Calculated properties

C$_{14}$H$_{8}$Mn$_{2}$N$_{12}$W (space group P$\bar{1}$)
functional: r2SCAN+rVV10
elastic constant C$_{44}$: 7.8 GPa
elastic constant C$_{55}$: 13.5 GPa
elastic constant C$_{66}$: 8.4 GPa
elastic constant C$_{14}$: -3.0 GPa
elastic constant C$_{15}$: -3.0 GPa
elastic constant C$_{16}$: 2.8 GPa

Cu$_{2}$Au$_{3}$ (space group I4/mmm)
functional: DFT-r2SCAN
elastic constant C$_{11}$: 181 GPa
elastic constant C$_{12}$: 142 GPa
elastic constant C$_{13}$: 148 GPa
elastic constant C$_{33}$: 162 GPa
elastic constant C$_{44}$: 49.0 GPa
elastic constant C$_{66}$: 34.9 GPa

Cu3O3F (space group P-1)
functional: DFT-r2SCAN
elastic constant C$_{44}$: 11.2 GPa
elastic constant C$_{55}$: 30.0 GPa
elastic constant C$_{66}$: 43.4 GPa
elastic constant C$_{14}$: -2.2 GPa
elastic constant C$_{15}$: 11.9 GPa
elastic constant C$_{16}$: 2.2 GPa

Ag$_{2}$Au$_{7}$Ga$_{2}$ (space group Immm)
functional: DFT-r2SCAN
elastic constant C$_{44}$: 24.0 GPa
elastic constant C$_{55}$: 31.1 GPa
elastic constant C$_{66}$: 41.5 GPa

Fe$_{3}$Pd$_{12}$Ga (space group P4/mmm)
functional: DFT-r2SCAN
elastic constant C$_{11}$: 240 GPa
elastic constant C$_{12}$: 154 GPa
elastic constant C$_{13}$: 159 GPa
elastic constant C$_{33}$: 236 GPa
elastic constant C$_{44}$: 90.7 GPa
elastic constant C$_{66}$: 88.7 GPa

C12H22CoN4O6 (space group P-1)
functional: r2SCAN+rVV10
elastic constant C$_{45}$: -3.1 GPa
elastic constant C$_{46}$: -2.1 GPa
elastic constant C$_{56}$: 0.5 GPa

Sc$_{3}$Pt$_{7}$Si$_{4}$ (space group C2/m)
functional: DFT-r2SCAN
elastic constant C$_{11}$: 271 GPa
elastic constant C$_{12}$: 132 GPa
elastic constant C$_{13}$: 148 GPa
elastic constant C$_{22}$: 258 GPa
elastic constant C$_{23}$: 147 GPa
elastic constant C$_{33}$: 275 GPa

ScV$_{4}$Ru$_{5}$ (space group P4/mmm)
functional: DFT-r2SCAN
elastic constant C$_{11}$: 365 GPa
elastic constant C$_{12}$: 155 GPa
elastic constant C$_{13}$: 157 GPa
elastic constant C$_{33}$: 344 GPa
elastic constant C$_{44}$: 97.6 GPa
elastic constant C$_{66}$: 87.1 GPa

Ta (tantalum) (space group Im$\bar{3}$m)
functional: DFT-r2SCAN
elastic constant C$_{11}$: 275 GPa
elastic constant C$_{12}$: 168 GPa
elastic constant C$_{44}$: 76.7 GPa
lab value: C11 267 GPa (single crystal, 300 K), C12 161 GPa (bcc, single crystal, 298 K), C44 82.5 GPa (single crystal)

Sr$_{5}$FeMo$_{4}$O$_{15}$ (space group P1)
functional: r2SCAN+U
elastic constant C$_{45}$: -1.2 GPa
elastic constant C$_{46}$: 0.7 GPa
elastic constant C$_{56}$: -17.8 GPa

La6InBi2Te3 (space group C2/m)
functional: r2SCAN+rVV10
elastic constant C$_{44}$: 58.6 GPa
elastic constant C$_{55}$: 23.4 GPa
elastic constant C$_{66}$: 18.8 GPa
elastic constant C$_{15}$: 18.0 GPa
elastic constant C$_{25}$: -9.6 GPa
elastic constant C$_{35}$: -7.0 GPa

Y$_{10}$Si$_{17}$ (space group Imm2)
functional: DFT-r2SCAN
elastic constant C$_{11}$: 163 GPa
elastic constant C$_{12}$: 65.9 GPa
elastic constant C$_{13}$: 64.9 GPa
elastic constant C$_{22}$: 164 GPa
elastic constant C$_{23}$: 26.2 GPa
elastic constant C$_{33}$: 168 GPa

TaFeCoNi (space group Pmmm)
functional: DFT-r2SCAN
elastic constant C$_{11}$: 294 GPa
elastic constant C$_{12}$: 161 GPa
elastic constant C$_{13}$: 199 GPa
elastic constant C$_{22}$: 380 GPa
elastic constant C$_{23}$: 166 GPa
elastic constant C$_{33}$: 313 GPa

Ni8Ir2Zn (space group C2/m)
functional: DFT-r2SCAN
elastic constant C$_{46}$: 2.6 GPa

Tb3InS6 (space group Pnnm)
functional: DFT-r2SCAN
elastic constant C$_{44}$: 43.0 GPa
elastic constant C$_{55}$: 41.7 GPa
elastic constant C$_{66}$: 39.6 GPa

Rb$_{2}$PbO$_{2}$ (space group P$\bar{1}$)
functional: r2SCAN+rVV10
elastic constant C$_{11}$: 54.1 GPa
elastic constant C$_{12}$: 15.8 GPa
elastic constant C$_{13}$: 20.7 GPa
elastic constant C$_{22}$: 34.6 GPa
elastic constant C$_{23}$: 14.2 GPa
elastic constant C$_{33}$: 35.6 GPa